Calculated properties

Task: estimate the vdW-DF3-opt2 result for a neutral C interstitial (C_i) in B4Zr3 in #71 (in the boron-rich limit, using a cell of 35 atoms) (remark: doubtful: it includes the strain energy of another functional's geometry).
Answer: ΔEf -0.31 eV

Task: estimate the r2SCAN+rVV10 result for a Ru-on-Sc substitution (Ru_Sc) in thortveitite (O7Sc2Si2) (sublattice concentration 1/8).
Answer: net magnetic moment of the simulation cell (spin only) 1 μ_B and highest spin magnetic moment among all atomic sites 0.731 μ_B

Q: What does PBEsol+DMFT give for the (11-20) surface of KCrOsO6 in P312 (7.6 Å film) (remark: not the ground state)?
A: The largest local d moment surviving at long times in the paramagnet is 1.504 μ_B and the largest instantaneous d-shell moment m_inst is 2.139 μ_B.

Q: What does PBEsol give for Al3BGaN5 in #8 (remark: doubtful: the cell and its end members may not have kept one structure)?
A: The formation energy referenced to the Imm2 phases of Ga2Al3N5 and B2Al3N5 is 36.14 meV atom⁻¹.

Q: What does vdW-DF give for an Al-on-Mg substitution (Al_Mg) (12-fold site) in LaMg8Zn4 in #12 (sublattice concentration 1/16) (remark: doubtful: it includes the strain energy of another functional's geometry)?
A: The ΔE_sub is -0.12 eV.

Q: What does MACE-MPA-0 (machine-learned potential) give for Hf2ZrIrAu2Al3 in Amm2?
A: The bulk modulus B is 147 GPa.

Q: What does r2SCAN give for TiGeN2O in Cc?
A: The electron effective mass m* is 2.15 m0.

Task: estimate the PBEsol result for a neutral As vacancy in La8PtAs3Te4 in R-3m (32-atom cell).
Answer: DOS within ~0.4 eV of EF 0.691 states/eV per atom

Task: estimate the r2SCAN result for a neutral Zr vacancy (Vac_Zr) (11-fold site) in Sb2VZr6 in #157 (supercell of 27 atoms).
Answer: mean radial shift ⟨Δr⟩ of the defect's first neighbours (negative if inward) -0.033 Å and maximum displacement of a host atom from its unrelaxed position 0.299 Å

Task: estimate the PBEsol result for the (100) surface of Mg2Cd3Te5 in C2 (5.1 Å film).
Answer: γ_surf 0.45 J/m²

Q: What does r2SCAN+SOC give for a Sn-on-Cu substitution (Sn_Cu) in Cu3N in #221 (sublattice concentration 1/24) (remark: doubtful)?
A: The ΔE_sub is 1.11 eV.

Q: What does r2SCAN give for VNi2Zn3 in P4/mmm?
A: The unit cell dimension a is 2.673 Å, the lattice constant c is 10.23 Å, the density is 8.282 g/cm^3, the mean nearest-neighbour distance is 2.511 Å and the mean separation ⟨d⟩ between nickel and its 12 closest neighbors is 2.544 Å.

Task: estimate the PET-OMat-S (machine-learned potential) result for a neutral Hg vacancy (V_Hg) in HgS2TeZn2 in #156 (24 atoms per supercell, pure elements as reference).
Answer: ΔEf 1.69 eV

Q: What does optPBE-vdW give for a neutral Si vacancy (V_Si) (6-fold site) in HfIr6Si4 in #187 (supercell of 33 atoms)?
A: The DOS within ~0.4 eV of EF is 0.391 states/eV per atom.

Task: estimate the r2SCAN result for F6PbPd in #166 (remark: doubtful).
Answer: hole effective mass (harmonic mean over directions) 2.378 m0

Q: What does r2SCAN give for a neutral Ga vacancy (V_Ga) in Ga2RhSc4Zn in #166 (32 atoms per supercell, pure elements as reference)?
A: The ΔEf is 1.91 eV.

Task: estimate the HSE06 result for CaIn2Ir4Sn4 in #121 (remark: doubtful: it includes the strain energy of another functional's geometry).
Answer: formation enthalpy -0.54 eV per atom

Q: What does HSE06 give for a neutral Cu vacancy (12-fold site) in MgCu5 in P6/mmm (36-atom cell)?
A: The DOS within ~0.4 eV of EF is 0.270 states/eV per atom.

Q: What does mTASK give for the (100) surface of Ag3Cu in #129 (8.5 Å thick)?
A: The theoretical band gap Eg is 0.00 eV.

Task: estimate the r2SCAN result for CsHgFCl2 in P21/m.
Answer: unit cell dimension a 7.558 Å, b 4.619 Å and lattice constant c 8.457 Å

Q: What does PBEsol+SOC give for a neutral Au-on-Bi antisite (Au_Bi) in AuBi2Mg6 in #189 (supercell of 27 atoms)?
A: The DOS within ~0.4 eV of EF is 0.335 states/eV per atom.

Task: estimate the DD-r2SCANH result for La substituting for Nb in fergusonite YNbO4 in C2/c (1 in 4) (remark: doubtful).
Answer: theoretical widest band gap in the vicinity of the Fermi level 3.269 eV
In the lab, undoped YNbO4 (C2/c) shows a band gap of 4.1 eV.

Task: estimate the r2SCAN result for a neutral H vacancy in AgF2H in R-3m (32-atom cell).
Answer: mean radial shift ⟨Δr⟩ of the defect's first neighbours (negative if inward) 0.478 Å and maximum displacement of a host atom from its unrelaxed position 0.478 Å

Q: What does r2SCAN give for IrNi2PtSc2 in #12?
A: The mean atomic volume is 15.1 Å³ per atom.